Calculated properties

monolayer CuInP2S6 in the CuInP2S6-type structure (at -1% biaxial strain, uniform polarization reversal at fixed lattice, at the transition state) was studied in r²SCAN+rVV10 (remark: not checked against measurements), where its shortest In-S distance (In with 6 neighbors) equals 2.60 Å, its longest In-S distance (In with 6 neighbors) equals 2.72 Å, its shortest Cu-S distance (Cu with 6 neighbors) equals 2.35 Å and its longest Cu-S distance (Cu with 6 neighbors) equals 3.07 Å.

the reaction Co(tmeda)Cl2* → Co(CH3N(CH3)CH2CHN(CH3)CH3)Cl2* + H* on Si-terminated CoSi2(111) (tmeda: tetramethylethylenediamine) was studied in RPBE//rev-vdW-DF2 (remark: this method puts whole depositions too far uphill; a bond is so stretched that an adsorbate may be little more than its pieces), where its reaction energy (each species adsorbed separately) equals 0.15 eV.

The reaction HexSH → C6H13S* + H* (by C-H scission; HexSH = hexanethiol) on bare Ru(0001) (1.01 nm² cell) was studied in RPBE//r²SCAN+rVV10 (remark: not checked against measurements), where its reaction energy (from the separated reactants to the adsorbed products, with the surface annealed) equals -0.20 eV.

Within RPBE//rev-vdW-DF2, cyclo[CH(O)CHCHCHCHCH] adsorbed on Ir(111) (remark: the same calculation in rev-vdW-DF2 missed its lab check) is found to have a formation energy (against H2O(g), CH4(g) and H2(g)) of 7.78 eV.

An O atom (bonded to 2 Ga and 1 Zn at 1.83 to 2.00 Å) in amorphous InGaZnO4 (cooled at 270 K/ps) (defect-free, quenched sample 1) was studied in DFT-r2SCAN (remark: such values missed their lab check; a learned potential made the glass; the sign means little, as η is near 1), where its quadrupole coupling C_Q of ¹⁷O equals -5.63 MHz and its field-gradient asymmetry η equals 0.92.

Within binary-encounter-Bethe (BEB) theory on Hartree-Fock orbitals with an ωB97M-V threshold, gaseous PtCl(CO) (name: carbonylchloroplatinum) (remark: not checked against measurements; Hartree-Fock's electronic state may differ from DFT's) is found to have an electron-impact ionization rate coefficient (Maxwellian electrons, kT = 2 eV) of 2.7e-16 m³/s, an electron-impact ionization rate coefficient (Maxwellian electrons, kT = 3 eV) of 2.3e-15 m³/s, an electron-impact ionization rate coefficient (Maxwellian electrons, kT = 5 eV) of 1.5e-14 m³/s and an electron-impact ionization rate coefficient (Maxwellian electrons, kT = 10 eV) of 7.7e-14 m³/s.

Within transition-state theory on optB88-vdW//r²SCAN+rVV10, the reaction O-H* + Ru(EtCp)2 → O-Ru(EtCp)* + EtCpH (Ru(EtCp)2 = bis(ethylcyclopentadienyl)ruthenium) at a full inhibitor layer of butylphosphonic acid (bound by BuPO3H2 + OH* → PC4H10O3* + H2O; 1.4 per nm²) on amorphous WO3 with 4.1 OH per nm² (a model of tungsten's native oxide) (1.46 nm² cell, gas at 10 Pa) (remark: not checked against measurements; an upper limit; assumes that the by-product leaves freely; from a constrained structure, not a true saddle; its electronic state is in doubt; one patch of a glass that a learned potential made; the final products' energy is unknown; with estimated vibrations) is found to have a log10 of the net rate per site in s⁻¹, ignoring competing reactions (150 °C) of -2.0, a log10 of the net rate per site in s⁻¹, ignoring competing reactions (250 °C) of -1.4 and a log10 of the net rate per site in s⁻¹, ignoring competing reactions (350 °C) of -1.4.

gaseous SnH3Et (name: ethyltrihydridotin) was studied in binary-encounter-Bethe (BEB) theory on Hartree-Fock orbitals with an ωB97M-V threshold (remark: not checked against measurements), where its total electron-impact ionization cross section at 70 eV equals 10.7 Å², its total electron-impact ionization cross section at 100 eV equals 10.1 Å², its total electron-impact ionization cross section at 200 eV equals 7.65 Å², its total electron-impact ionization cross section at 500 eV equals 4.33 Å² and its total electron-impact ionization cross section at 1000 eV equals 2.58 Å².

3-hexyne adsorbed on Mo(110), with half a layer of O in threefold hollows (2×1) (0.89 intact molecules per nm²) was studied in r²SCAN+rVV10 (remark: a bond of the surface opens), where its deformation energy of the surface equals 0.59 eV, its deformation energy of the adsorbate equals 3.61 eV, its interaction energy of the deformed adsorbate and surface equals -7.75 eV and its nonlocal dispersion term of the adsorption energy equals -0.70 eV.

The reaction Si-H* + PH2(tBu) → Si-PH(tBu)* + H2 (PH2(tBu) = (tert-butyl)phosphine) on Si(100)-(2×1) with H-Si-Si-H surface dimers (one H per dimer atom) (1.18 nm² supercell) was studied in r²SCAN+rVV10, where its length of the new P-Si bond in the product equals 2.28 Å.

Within HSE06-D3(BJ)//r²SCAN+rVV10, the etch step (*O)3SiF + COF2(g) → (*O)2SiF2 + *OCOF (COF2 breaking the Si-O back bond) on OH-terminated amorphous SiO2 (4.1 OH nm⁻²) (cleavage of the 1.63 Å bond of the Si initially coordinated by F at 1.58 Å and O at 1.60, 1.61 and 1.63 Å, cell area 1.45 nm²) (remark: not checked against measurements; one patch of a glass that a learned potential made; one site of one small amorphous model; the reference surface relaxed to a lower form; the surface is metastable, as it has a lower form) is found to have an adsorption energy before reaction (negative if bound) of -0.40 eV and a reaction energy (from the separated reactants to the product) of -1.66 eV.

the homogeneous gas reaction MoO2Br2 + NH3 → Mo(NH2O)(OH)Br2 (addition route) was studied in ωB97M-V on a saddle from the learned potential OrbMol-v2 (remark: not checked against measurements; DFT didn't confirm this saddle), where its transition-state electronic energy relative to the separated reactants (singlet path) equals 345.2 kJ/mol.